First-principles data

crystal; space group; system; theory; remark; result
Zn2ZrTi2SnO10; Cm; -; PBEsol; doubtful; hole effective mass mh* harmonically averaged over directions 3.423 mₑ
Hg2SrZnO4; P2/m; -; r²SCAN+D3(BJ); doubtful; hole effective mass mh* harmonically averaged over directions 1.197 mₑ
monoclinic Ga₄BNP₄; Cm; -; r²SCAN; -; hole effective mass mh* harmonically averaged over directions 0.252 mₑ
BSeS; P-1; -; rVV10; -; hole effective mass mh* harmonically averaged over directions 0.732 mₑ
BiAs3S6; P21/m; -; N12; -; hole effective mass mh* harmonically averaged over directions 0.902 mₑ
orthorhombic Zn₂GaNO₂; Cmc2₁; -; r²SCAN; -; hole effective mass mh* harmonically averaged over directions 0.643 mₑ
monoclinic Cd₂Zn₃Se₂Te₃; Cm; -; PBEsol; -; "hole effective mass mh* harmonically averaged over directions 0.172 mₑ; isotropic shear modulus μ (Hill approximation) 20.38 GPa; polycrystalline Young's modulus (Hill) 53.95 GPa; Voigt-Reuss-Hill Poisson ratio ν_VRH 0.324; longitudinal sound velocity vl (polycrystalline) 3.695 km/s"
In8Al4P6SbAs5; Cm; -; r²SCAN; -; "hole effective mass mh* harmonically averaged over directions 0.212 mₑ; In₄Al₂P₃As₃–In₄Al₂P₃Sb₃ mixing energy (P3m1 endmembers as reference) 5.525 meV/atom"
rhombohedral arsenic telluride; -; sheet, 2-layer; MVS; -; hole effective mass mh* harmonically averaged over directions 1.598 mₑ
monoclinic Hg₂SO₄ (mercurous sulfate); P2/c; -; r²SCAN+D3(BJ); -; hole effective mass mh* harmonically averaged over directions 0.512 mₑ
rhombohedral Na₂ZrCl₆ (sodium hexachlorozirconate); R-3; sheet, 3-layer; r²SCAN+D3(BJ)-ATM; -; hole effective mass mh* harmonically averaged over directions 6.651 mₑ
tetragonal Cs₂GeF₂Cl₄; I4/mmm; -; r²SCAN; doubtful; hole effective mass mh* harmonically averaged over directions 1.564 mₑ
trigonal Hf₂CN₄; P-3m1; -; mTASK; -; hole effective mass mh* harmonically averaged over directions 1.607 mₑ
tetragonal ordered CdS₀.₂Se₀.₈; I-4m2; -; PBEsol; -; "hole effective mass mh* harmonically averaged over directions 0.158 mₑ; isotropic shear modulus μ (Hill approximation) 15.81 GPa; polycrystalline Young's modulus (Hill) 43.19 GPa; C11 80.34 GPa; C12 33.68 GPa"
monoclinic ordered GaSe₀.₇₅S₀.₂₅; C2/m; sheet, 3-layer; rVV10; -; hole effective mass mh* harmonically averaged over directions 1.927 mₑ
monoclinic YAgSe₂; P2/m; -; PBEsol; -; "hole effective mass mh* harmonically averaged over directions 0.306 mₑ; isotropic shear modulus μ (Hill approximation) 20.05 GPa; polycrystalline Young's modulus (Hill) 53.32 GPa; maximum zone-centre vibrational frequency of the computational cell 206.4 cm^-1; Voigt-Reuss-Hill Poisson ratio ν_VRH 0.330; longitudinal sound velocity vl (polycrystalline) 3.669 km/s"